short-circuited Ru(0001)/Hf$_{0.5}$Zr$_{0.5}$O$_2$(111)/Ru(0001) capacitor with a polar Pca2_1 film, 6 cation planes thick, ordered alloy, hcp Ru strained to fit the film, abrupt single-domain model, polarization counted from cubic fluorite, with Mo in place of all the outermost cations and 1 O added for each outermost cation at its top interface, polarized toward the top interface / r2SCAN+rVV10 (remark: not checked against measurements; the film became distorted at an interface) / out-of-plane zero-field polarization of the structure in the film's middle (counted from cubic fluorite): 42.1 μC/cm² / out-of-plane strain in the film's middle (relative to the bulk at the same in-plane lattice): -0.9 % / mean out-of-plane polar cation-anion offset in the bulk: 0.17 Å
shorted BaTiO$_3$-based FeCAP (P4mm phase, (001) orientation) with Pt(001) electrodes, 17 cation planes thick, ending in BaO, fcc Pt strained to fit the film, abrupt single-domain model, with Ca in place of all the outermost cations at its top interface, polarized away from the top interface, reached by spontaneous reversal from the opposite polarity / r2SCAN+rVV10 (remark: not checked against measurements) / out-of-plane zero-field polarization of the structure in the film's middle: 36.3 μC/cm² / electric displacement field in the film's middle: 36.6 μC/cm² / out-of-plane strain in the film's middle (relative to the bulk at the same in-plane lattice): 0.2 % / mean out-of-plane polar cation-anion offset in the bulk: 0.14 Å